Computed values

[DFT-r2SCAN] Sr4Nb3SbO14 (space group Cm): E_form = -3.01 eV/atom
[DFT-PBEsol] AlK2F6 (space group P-3m1, no. 164): E_form = -2.84 eV/atom